[r2SCAN] CoSi₂ [Fm3̄m], self-supporting film (orientation (111), thickness 3.07 nm), 30-atomic-layer slab, Si-terminated on both sides, unrelaxed spacing of 0.77 Å to the subsurface Co layer, ordered F adlayer (8.2 atoms/nm²) on the top surface, T = 300 K, transport along [101̄], projected onto atomic spheres: fraction of the ballistic conductance carried by layer 24 from the top (Si) = 1.1 %, fraction of the ballistic conductance carried by layer 25 from the top (Si) = 1.2 %, fraction of the ballistic conductance carried by layer 26 from the top (Co) = 8.2 %, fraction of the ballistic conductance carried by layer 27 from the top (Si) = 1.1 %, fraction of the ballistic conductance carried by layer 28 from the top (Si) = 1.4 %, fraction of the ballistic conductance carried by layer 29 from the top (Co) = 10.7 %
[r2SCAN] NbAs [I41md], free-standing 1.18 nm thick (001) film, 8 atomic layers, unlike faces with the top one Nb-terminated, with 8.3 Cl atoms/nm² adsorbed in an ordered layer on the top face, 300 K, current along the less conductive in-plane <100> axis, by projection on atomic spheres: fraction of the ballistic conductance carried by the adsorbed Cl atoms = 1.3 %, fraction of the ballistic conductance carried by layer 1 from the top (Nb) = 22.9 %, fraction of the ballistic conductance carried by layer 2 from the top (As) = 2.0 %, fraction of the ballistic conductance carried by layer 3 from the top (Nb) = 18.9 %, fraction of the ballistic conductance carried by layer 4 from the top (As) = 2.4 %, fraction of the ballistic conductance carried by layer 5 from the top (Nb) = 14.8 %
[r2SCAN] IrAl [Pm3̄m], self-supporting film (orientation (100), thickness 0.75 nm), 5 atomic layers thick, Al-terminated top and bottom, current in the [010] direction at 300 K, site-projected within atomic spheres (remark: magnetic here, unlike the bulk, perhaps spuriously): fraction of the ballistic conductance carried by layer 1 from the top (Al) = 12.8 %, fraction of the ballistic conductance carried by layer 2 from the top (Ir) = 36.3 %, fraction of the ballistic conductance carried by layer 3 from the top (Al) = 1.8 %
[r2SCAN] RuSi [Pm3̄m], self-supporting film (orientation (111), thickness 1.09 nm), 13 atomic layers thick, Si-terminated top and bottom, current in the [101̄] direction at 300 K, site-projected within atomic spheres: fraction of the ballistic conductance carried by layer 1 from the top (Si) = 3.1 %, fraction of the ballistic conductance carried by layer 2 from the top (Ru) = 17.1 %, fraction of the ballistic conductance carried by layer 3 from the top (Si) = 2.8 %, fraction of the ballistic conductance carried by layer 4 from the top (Ru) = 12.3 %, fraction of the ballistic conductance carried by layer 5 from the top (Si) = 2.4 %, fraction of the ballistic conductance carried by layer 6 from the top (Ru) = 10.6 %
[r2SCAN] Cu [Fm-3m], free-standing 1.57 nm diameter [110] nanowire, 43 atoms per repeat, 300 K, current along the wire, by projection on atomic spheres: proportion of the total ballistic conductance G_bal on atoms with reduced coordination = 47.0 %
[r2SCAN] Ir [Fm3̄m], self-supporting film (orientation (111), thickness 1.78 nm), 8 atomic layers thick, [101̄] transport at 300 K, states projected onto atom-centered spheres: relative contribution of atomic layer 1 from the top to the ballistic conductance = 14.8 %, relative contribution of atomic layer 2 from the top to the ballistic conductance = 12.8 %, relative contribution of atomic layer 3 from the top to the ballistic conductance = 11.3 %, relative contribution of atomic layer 4 from the top to the ballistic conductance = 11.1 %
[r2SCAN] Al₃Sc [Pm3̄m], self-supporting film (orientation (111), thickness 1.42 nm), 6 atomic layers thick, [101̄] transport at 300 K, states projected onto atom-centered spheres: proportion of the total ballistic conductance G_bal on the Al and Sc atoms of plane 1 from the top = 18.9 %, proportion of the total ballistic conductance G_bal on the Al and Sc atoms of plane 2 from the top = 18.6 %, proportion of the total ballistic conductance G_bal on the Al and Sc atoms of plane 3 from the top = 12.5 %
[r2SCAN] CuAl₂ [I4/mcm], self-supporting film (orientation (110), thickness 1.98 nm), 19-atomic-layer slab, Al-terminated on both sides, unrelaxed spacing of 0.77 Å to the subsurface Cu layer, T = 300 K, transport along [001], projected onto atomic spheres: fraction of the ballistic conductance carried by layer 7 from the top (Al) = 2.3 %, fraction of the ballistic conductance carried by layer 8 from the top (Al) = 4.5 %, fraction of the ballistic conductance carried by layer 9 from the top (Al) = 2.3 %, fraction of the ballistic conductance carried by layer 10 from the top (Cu) = 11.4 %